DFT results

Sr2Fe3O8 (space group P-1, #2) by Boltzmann equation in the hybrid HSE06 (remark: without scattering by spins) => κL,max/κL,min at room temperature (HSE06, BTE) 2.27, lowest directional lattice thermal conductivity at room temperature from the Boltzmann transport equation with HSE06 2.06 W m⁻¹ K⁻¹, HSE06 lattice thermal conductivity κ_lat at room temperature, averaged over x, y and z 3.2 W m⁻¹ K⁻¹
CaSn5O11 (space group Cmcm) by r²SCAN => computed band gap Eg 1.26 eV
Mg2VO3 (space group I4/mmm, #139) by r²SCAN => volumetric mass density 4.29 g/cc, E_compound − E_competing phases 29 meV per atom, cohesive energy (E_coh) 5.48 eV per atom
MnCr2Se4 (space group C2/m, #12) by r²SCAN => volumetric mass density 5.50 g/cc, E_compound − E_competing phases 27 meV per atom, cohesive energy (E_coh) 3.77 eV per atom
TiSnO4 (space group Cmmm, #65) by r2SCAN+U => a-axis lattice thermal conductivity κ_lat at room temperature (r2SCAN+U, phonon BTE) 8.27 W m⁻¹ K⁻¹, r2SCAN+U phonon thermal conductivity in the b direction at room temperature from the Boltzmann transport equation 3.96 W m⁻¹ K⁻¹, lattice thermal conductivity along the c axis at room temperature (BTE, r2SCAN+U) 15.30 W m⁻¹ K⁻¹, phonon thermal conductivity κph in the direction where it is highest, from the Boltzmann equation with r2SCAN+U at room temperature 15.30 W m⁻¹ K⁻¹, thermal-conductivity-weighted median phonon mean free path Λ50 at room temperature (Boltzmann transport, r2SCAN with Hubbard U) 11.2 nm, average lattice thermal conductivity of the isotopically pure crystal at room temperature (BTE, r2SCAN+U) 9.29 W m⁻¹ K⁻¹
TiCo4Al3 (space group I4/mmm) by G₀W₀@r2SCAN => excited-electron lifetime at 2 eV from one-shot GW 8.3 fs, inelastic mean free path (IMFP) of 2 eV electrons from G₀W₀ 1.82 nm, inelastic mean free path (IMFP) of 5 eV electrons from G₀W₀ 1.1 nm, G0W0 hole lifetime at 2 eV 6.4 fs, hole IMFP at 2 eV (G0W0) 0.6 nm
CaAgSb (space group Pnma, #62) by r²SCAN => E_form -0.80 eV per atom
GaSiO3 (space group P-31m, #162) by Slack's formula on r2SCAN's elastic constants => lattice thermal conductivity at room temperature from the Slack model 13.3 W m⁻¹ K⁻¹